DFT results

According to ωB97X-D3(BJ), gaseous V(NEtMe)4⁻ (triplet, anion of: tetrakis(ethylmethylamido)vanadium) has a V-N distance (center to ligand) of 1.962 Å, a smallest N-V-N angle of 105 degrees and a largest N-V-N angle of 119 degrees.
At the transition-state theory on HSE06-D3(BJ)//r²SCAN+rVV10 level, the reaction O-H* + HfCpCl3 → O-Hf(C5H5)Cl2* + HCl (HfCpCl3 = trichloro(cyclopentadienyl)hafnium) on amorphous HfO2 with 6.7 OH per nm² (1.19 nm² cell, gas at 10 Pa) (remark: r2SCAN+rVV10 missed its lab check on sticking probabilities; from a constrained structure, not a true saddle; one patch of a glass that a learned potential made; with estimated vibrations) shows a log10 of the rate constant of the reaction from the adsorbed state in s⁻¹ (250 °C) of 2.2.
According to ωB97X-D3(BJ), the transition state of the gas-phase silylation SiH3N(CH3)2 + SiHCl3 → CH3N(CH3)SiH2SiCl3 + H2 (singlet path) has a H-H distance (forming bond) of 1.00 Å and a H-H Mayer bond order (forming bond) of 0.40.
According to ωB97M-V//ωB97X-D3(BJ), the gas-phase abstraction Ru(chd)(CO)3 + H → Ru(cyclo[CH2CHCHCHCHCH])(CO)3 + H2 (chd: 1,3-cyclohexadiene) has a Eckart tunneling factor at the highest transition state (100 °C) of 2.7, a Eckart tunneling factor at the highest transition state (200 °C) of 1.9, a Eckart tunneling factor at the highest transition state (300 °C) of 1.5 and a Eckart tunneling factor at the highest transition state (400 °C) of 1.4.
According to r²SCAN+rVV10//rev-vdW-DF2, the reaction O2* → 2 O* on Ru(0001) precovered with 2.9 tmm per nm² (1.02 nm² cell, tmm: trimethylenemethane) (remark: the same calculation in rev-vdW-DF2 missed its lab check on clean surfaces' barriers; an adsorbed state may be short-lived; no saddle, as the path falls straight to the products; the top lies below the separated reactants or products) has an energy of the proposed path's top above the adsorbed reactant of -0.10 eV.
At the PBEsol level, a single ruthenium adatom on Cu(100) whose surface layer is a quarter Co (remark: the same calculation in r2SCAN+rVV10 missed its lab check on metal adatoms; the added element's arrangement is assumed) shows an adsorption energy from the free atom (negative if bound) of -5.367 eV.
According to LAK + Boltzmann transport with a constant relaxation time, the yttrium bismuth oxide Y₂BiO₂ (space group I4/mmm) (r2SCAN-relaxed structure) (remark: the same calculation in r2SCAN missed its lab check on Hall coefficients for a constant mean free path; may not be converged; so anisotropic that a polycrystal's value can lie far from the mean; numerically unsure, as it hardly conducts in one direction) has an ordinary weak-field Hall coefficient at 295 K (negative if electron-like) (field along a) of -0.567 ×10⁻¹⁰ m³/C, an ordinary weak-field Hall coefficient at 295 K (negative if electron-like) (field along c) of 0.472 ×10⁻¹⁰ m³/C and an ordinary weak-field Hall coefficient at 295 K (negative if electron-like) (averaged over directions) of -0.221 ×10⁻¹⁰ m³/C.
According to HSE06 on r²SCAN geometries (VASP), Si on Al's site at the intrinsic stacking fault on (111) in AlN (space group F-43m) (charge +1, relative to its site in the bulk on the polar fault's lower-energy side) (remark: not checked against measurements; uncertain by about 0.02 eV from the potential step across the fault) has a site energy (0.3 Å from the fault's middle towards the cation face, in hexagonal stacking) of 0.263 eV, a site energy (2.2 Å from the fault's middle towards the anion face, in hexagonal stacking) of 0.454 eV and a site energy (2.8 Å from the fault's middle towards the cation face, in cubic stacking) of 0.060 eV.
At the r²SCAN-D4//ωB97X-D3(BJ) level, the gas-phase dissociation ZnEt(SiMe3) → Zn(SiMe3) + C2H5 (remark: not checked against measurements) shows a bond dissociation energy at 0 K of 2.46 eV.
According to r²SCAN+rVV10, layered hexagonal Al₀.₇₅Sc₀.₂₅N doped with 16.7 cat% Y, held flat (no applied stress, one SQS realization with cell contents Al₂₈Sc₁₂Y₈N₄₈) (remark: not checked against measurements) has a lattice constant a of 3.509 Å and a lattice constant c of 4.439 Å.
According to r²SCAN+SOC + Boltzmann transport with a constant mean free path, Nb₂CS₂ (space group R3̄m) (r2SCAN-relaxed structure) (remark: not checked against measurements; without dispersion, so weakly bound layers or chains may lie too far apart) has a transverse orbital magnetoresistance Δρ/ρ (averaged over three axes, with field times mean free path at 100 T nm) of 1.5 %, a transverse orbital magnetoresistance Δρ/ρ (averaged over three axes, with field times mean free path at 1000 T nm) of 53 %, a longitudinal orbital magnetoresistance Δρ/ρ (averaged over three axes, with field times mean free path at 100 T nm) of 0.75 % and a longitudinal orbital magnetoresistance Δρ/ρ (averaged over three axes, with field times mean free path at 1000 T nm) of 21 %.
According to HSE06 ΔSCF on r²SCAN geometries, the metal atom (of those within 4 Å) whose 1s level changes most at an O vacancy (charge +2) in amorphous multicomponent oxide with In, Ga and Zn cations in a mole ratio of 4:2:3 (remark: not checked against measurements; a learned potential made the glass; some sites aren't minima in HSE06; some sites include a lasting rearrangement of the glass) has a scatter (1σ) of the core-level Zn 2p binding-energy shift (over 11 sites where that is Zn) of 0.39 eV.